Calculated properties

* hexagonal Bi2PtSc6 in #189: r²SCAN per-atom electron population of the occupied Sc(3d) states 1.9, occupied Sc 3d band centre relative to EF -1.74 eV, per-atom electron population of the occupied Pt(5d) states 8.9, occupied Pt 5d band centre relative to EF -3.96 eV, per-atom electron population of the occupied Bi(6s) states 1.7, occupied Bi 6s band centre relative to EF -11.70 eV
* orthorhombic Bi3Ba7N2 in #65: r2SCAN+rVV10 per-atom electron population of the occupied Ba(5p) states 6.0, occupied Ba 5p band centre relative to EF -13.40 eV, per-atom electron population of the occupied Bi(6s) states 1.8, occupied Bi 6s band centre relative to EF -9.50 eV, per-atom electron population of the occupied Bi(6p) states 4.7, occupied Bi 6p band centre relative to EF -1.03 eV
* trigonal HfAgLiCl6 in #163: r²SCAN per-atom electron population of the occupied Ag(4d) states 9.9, centroid of the occupied Ag 4d PDOS (E_VBM = 0) -1.41 eV, per-atom electron population of the occupied Hf(5d) states 2.4, per-atom electron population of the occupied Cl(3p) states 5.5, centroid of the occupied Cl 3p PDOS (E_VBM = 0) -2.47 eV
* rhombohedral AmCs2Te3O12 in #166: r²SCAN per-atom electron population of the occupied Te(5s) states 0.7, centroid of the occupied Te 5s PDOS (E_VBM = 0) -10.48 eV, per-atom electron population of the occupied Te(5p) states 1.2, centroid of the occupied Te 5p PDOS (E_VBM = 0) -6.45 eV, per-atom electron population of the occupied O(2p) states 5.0, centroid of the occupied O 2p PDOS (E_VBM = 0) -3.12 eV
* triclinic CuAsBrCl6 in #1: r2SCAN+U+rVV10 per-atom electron population of the occupied Cu(3d) states 9.4, centroid of the occupied Cu 3d PDOS (E_VBM = 0) -3.51 eV, per-atom electron population of the occupied As(4s) states 1.9, centroid of the occupied As 4s PDOS (E_VBM = 0) -9.36 eV, per-atom electron population of the occupied As(4p) states 2.3, per-atom electron population of the occupied Br(4p) states 4.9
* tetragonal AlRu5Y2Si2 in #127: r²SCAN per-atom electron population of the occupied Si(3p) states 2.6, occupied Si 3p band centre relative to EF -3.93 eV
* trigonal AgPd3Mg2 in #164: r²SCAN per-atom electron population of the occupied Pd(4d) states 9.6, occupied Pd 4d band centre relative to EF -2.94 eV, per-atom electron population of the occupied Ag(4d) states 9.8, occupied Ag 4d band centre relative to EF -4.82 eV
* Mg4Sn5 in I4/mmm: r²SCAN per-atom electron population of the occupied Sn(5s) states 1.7, occupied Sn 5s band centre relative to EF -6.89 eV, per-atom electron population of the occupied Sn(5p) states 2.9, occupied Sn 5p band centre relative to EF -3.26 eV